DFT results

compound & symmetry & system & functional & remark & surface energy per unit area [J m⁻²] \\
\hline
orthorhombic Ni$_{7}$Ge$_{4}$(112) & Imm2, no. 44 & non-spin-polarized & DFT (r2SCAN) & - & 1.41 \\
Ta2MoOs & Fm-3m & (331) surface & DFT (r2SCAN) & - & 3.42 \\
hexagonal Zr$_{2}$Pa(11$\bar{2}$2) & P6/mmm, no. 191 & - & r2SCAN+rVV10 & perhaps lowered by a distortion & 1.77 \\
triclinic Mo$_{2}$Ag$_{2}$O$_{7}$(1$\bar{1}$1) & - & - & DFT (r2SCAN) & - & 0.40 \\